{"compound": "Hf2Ni2Au", "space_group": "P4/mbm", "system": "(100) surface, d_slab = 10.4 Å", "method": "DFT-PBEsol", "surface energy [J/m²]": 2.26}
{"compound": "Ga3N2P", "space_group": "P3m1", "system": "(11-20) surface, d_slab = 10.2 Å", "method": "DFT (LDA)", "remark": "doubtful: it includes the strain energy of another functional's geometry", "surface energy [J/m²]": 0.81}
{"compound": "BaPdZn2", "space_group": "R3m", "system": "(11-20) surface, d_slab = 4.4 Å", "method": "MACE-MPA-0 (machine-learned potential)", "surface energy [J/m²]": 0.65}
{"compound": "SrN", "space_group": "C2/m", "system": "(001) surface, d_slab = 6.6 Å", "method": "hybrid DFT (HSE06)", "remark": "doubtful: it includes the strain energy of another functional's geometry", "surface energy [J/m²]": 0.51}